Calculated properties

Ru grown on Ru(10-15) by thermal Ru(EtBz)(CHD)/O3/H2 ALD, doses: 10 Pa for 2 s then 100 Pa for 10 s then 100 Pa for 10 s, with 5 s purges, PhEt: ethylbenzene, chd: 1,3-cyclohexadiene / a mean-field microkinetic model on RPBE//rev-vdW-DF2 (worse than guessing on published processes) (remark: this model missed its lab check; every site acts as a step edge in the model; the precursor already loosens a ligand as it lands; the model has no sink for the precursor's carbon, so any that stays limits growth; unlimited, CVD-like growth from an endless supply of gas; not yet steady) / net growth per cycle (GPC) of Ru at 100 °C: 70 atoms/nm²